Computed values

## Ge3Se2S (P3m1)
r2SCAN+rVV10 results
shear modulus: 27 GPa
Young's modulus (Y): 66 GPa

## Ca2Nb2O7 (P21)
DFT (r2SCAN) results
shear modulus: 68 GPa
Young's modulus (Y): 172 GPa

## FeGe (C2/m)
DFT (r2SCAN) results
shear modulus: 67 GPa
Young's modulus (Y): 167 GPa

## PbCl2-type BaBr2
r2SCAN+rVV10 results
shear modulus: 12 GPa
Young's modulus (Y): 33 GPa

## Ba2ZrS4 (I4/mmm)
DFT (r2SCAN) results
shear modulus: 31 GPa
Young's modulus (Y): 80 GPa

## K4Zr5O12 (P-3m1)
DFT (r2SCAN) results
shear modulus: 60 GPa
Young's modulus (Y): 158 GPa

## NiRh6Ga5 (Immm)
DFT (r2SCAN) results
shear modulus: 88 GPa
Young's modulus (Y): 232 GPa

## PtVO4 (Cmmm)
r2SCAN+U+rVV10 results
shear modulus: 111 GPa
Young's modulus (Y): 294 GPa